Computed values

Q: What does DFT (LDA) give for a (101̄0) slab of trigonal dilithium hexafluorozirconate (4.3 Å thin film) (remark: doubtful: it includes the strain energy of another functional's geometry)?
A: The specific surface energy is 0.6 J m-2.

Task: estimate the PET-OMAD-S (machine-learned potential) result for a (101̄0) slab of indium aluminum sulfide (InAlS₃) (space group P6₃/mmc) (13.5 Å thin film).
Answer: specific surface energy 0.4 J m-2